PbHf2SiO8 (space group P2) | MS2 | me*: 0.67 mₑ
24R-carborundum (space group R3m), +1% biaxial strain in the (0001) plane | GFN1-xTB (tight binding) | me*: 0.61 mₑ [observed: unstrained SiC (α, wurtzite, P63mc): electron mass = 0.6 m_e]
TiSnSi2O8 (space group Immm) | PBE+U (remark: doubtful) | me*: 2.06 mₑ
potassium trifluorostannate(II) (space group Pm-3m) | GGA-PBE (remark: doubtful) | me*: 0.42 mₑ
SnO2 (space group P3221) | LDA | me*: 0.26 mₑ [observed: SnO2 (P42/mnm): electron mass = 0.3 m_e (density-of-states)]
lithium scandium oxide (space group P-6m2) | LDA (remark: doubtful) | me*: 0.83 mₑ
tetragonal lead(II) titanate | GGA-PBE (remark: doubtful) | me*: 0.84 mₑ
cubic perovskite magnesium zirconium trioxide | revPBE | me*: 0.25 mₑ
Tl2InI3 (space group Cmmm) | WC | me*: 0.26 mₑ
ScAlNb2O8 (space group Cm) | r²SCAN | me*: 1.16 mₑ
dipotassium chromate (space group Cmcm) | GGA-PBE (remark: doubtful) | me*: 5.35 mₑ
BaCaHf2O6 (space group Amm2) | PBEsol+U | me*: 0.70 mₑ
beta-salt of tartar, +1.5% uniaxial strain along [010], other dimensions held | r²SCAN | me*: 0.59 mₑ
YScAl4N6 (space group Cm), +0.75% biaxial strain in the (001) plane | SCAN | me*: 0.43 mₑ
WMoS3Se (space group P3m1), +2% biaxial strain in the (0001) plane | PBE+D3(BJ) (remark: doubtful) | me*: 0.61 mₑ
In2GaAlS6 (space group P-6m2) | GGA-PBEsol | me*: 0.09 mₑ